Calculated properties

Compound	Space group	Functional	Formation energy from the elements [eV atom⁻¹]
SnCo3Mo3GeSi2	No. 6	DFT (PBEsol)	-0.15